Calculations on CdGeAsP [I212121] with TPSSh (remark: doubtful: it includes the strain energy of another functional's geometry) yield a ΔE_mix vs. I-42d CdGeP₂ and I-42d CdGeAs₂ of 5.724 meV per atom.